Task: estimate the MS2 result for a substitutional Nb impurity at the Sn site (site 2 of 2) in trigonal SnSSe (#156) (Nb doping level: 25%) (remark: doubtful: the moment doesn't fit the electron count, so bands are partly filled on this k-mesh).
Answer: net spin magnetisation per cell 0.716 Bohr magnetons and maximum local spin moment 0.533 Bohr magnetons

Task: estimate the DFT-PBE result for a neutral Si vacancy in Ge3Si3N8 (P-6) (28-atom cell) (remark: doubtful: the moment doesn't fit the electron count, so bands are partly filled on this k-mesh).
Answer: net spin magnetisation per cell 3.591 Bohr magnetons and maximum local spin moment 0.635 Bohr magnetons

Task: estimate the DFT-PBE result for a neutral Sc vacancy defect (site 2 of 2) in orthorhombic YSc6InN8 (#65) (simulation box of 32 atoms) (remark: doubtful: the moment doesn't fit the electron count, so bands are partly filled on this k-mesh).
Answer: net spin magnetisation per cell 0.806 Bohr magnetons and maximum local spin moment 0.112 Bohr magnetons

Task: estimate the DFT-HSE06 result for a substitutional Zn impurity at the Cu site in monoclinic Cs2AuCuO2 (#12) (1-in-6 replacement) (remark: doubtful).
Answer: net spin magnetisation per cell 1 Bohr magnetons

Task: estimate the DFT-PBE result for a substitutional Cd impurity at the Al site (site 1 of 2) in rhombohedral ScIn2Al2N5 (#160) (Cd doping level: 16.7%) (remark: doubtful: the moment doesn't fit the electron count, so bands are partly filled on this k-mesh).
Answer: net spin magnetisation per cell 0.598 Bohr magnetons and maximum local spin moment 0.097 Bohr magnetons

Q: What does optB88-vdW give for a neutral N vacancy defect (site 2 of 2) in hexagonal BN (#187) (simulation box of 36 atoms)?
A: The net spin magnetisation per cell is 1 Bohr magnetons and the maximum local spin moment is 0.184 Bohr magnetons.

Q: What does DFT-PBE give for Mg substituting for Ga in zinc-blende GaP (F-43m) (25% Mg) (remark: doubtful)?
A: The net spin magnetisation per cell is 0.307 Bohr magnetons and the maximum local spin moment is 0.040 Bohr magnetons.

Q: What does AM05 give for a neutral Si vacancy (site 2 of 2) in kyanite (Al2SiO5) (P-1) (32-atom cell)?
A: The net spin magnetisation per cell is 4 Bohr magnetons and the maximum local spin moment is 0.904 Bohr magnetons.